crystal & symmetry & system & functional & remark & result \\
\hline
monoclinic ZrO$_{2}$ & - & (F$_{O}$ + Sr$_{Zr}$) complex & DFT-r2SCAN & - & lowest energy found at a separation of 4.91 Å relative to the nearest-neighbor pair (charge state -1) 0.58 eV; lowest energy found at a separation of 5.02 Å relative to the nearest-neighbor pair (charge state -1) 0.56 eV \\
anatase (TiO$_{2}$) & - & (N$_{O}$ + N$_{O}$) complex & DFT-r2SCAN & a level of N_O–N_O may be missing & lowest energy found at a separation of 3.73 Å relative to the nearest-neighbor pair (charge state -2) -0.05 eV; lowest energy found at a separation of 3.78 Å relative to the nearest-neighbor pair (charge state -2) -0.05 eV; lowest energy found at a separation of 3.97 Å relative to the nearest-neighbor pair (charge state -2) 0.13 eV; lowest energy found at a separation of 4.51 Å relative to the nearest-neighbor pair (charge state -2) -0.05 eV \\
cubic BN & No. 216 & (V$_{B}$ + V$_{N}$) complex & DFT-r2SCAN & - & lowest energy found at a separation of 2.99 Å relative to the nearest-neighbor pair (charge state 0) 1.93 eV \\
o-HfO$_{2}$ & No. 29 & (F$_{O}$ + Sc$_{Hf}$) complex & DFT-r2SCAN & - & lowest energy found at a separation of 4.8 Å relative to the nearest-neighbor pair (charge state 0) 0.32 eV; lowest energy found at a separation of 4.94 Å relative to the nearest-neighbor pair (charge state 0) 0.32 eV \\